## NaCl-type aluminum phosphide
r2SCAN results
density of states within about 0.2 eV of the Fermi level: 0.285 states/eV per atom
mean Fermi velocity: 6.424 10⁵ m/s
energy relative to the zinc blende structure: 368.6 meV/atom

## hexagonal Ti-Ta-Cu compound Ti2TaCu6 [#191]
mBEEF results
density of states within about 0.2 eV of the Fermi level: 0.479 states/eV per atom